DFT results

Pd2Pt2Al (space group C2/m) by DFT (r2SCAN) => frequency of the lowest Γ-point optical mode (negative values denote imaginary frequencies) 91.88 cm⁻¹
Ru4Al3In9 (space group P1), (001)-plane biaxial strain: +1.2% by DFT (r2SCAN) => E_strain 3.114 meV atom⁻¹, ⟨σ_∥⟩ (tension positive) 1.927 GPa